First-principles data

PBEsol run on TiVRhGa (F-43m), (110) surface, 4.3 Å film finished: surface energy = 2.16 J/m^2